crystal  space group  theory  formation energy [eV atom⁻¹]
In5Al3N4Sb4  R3m  r2SCAN meta-GGA  -0.05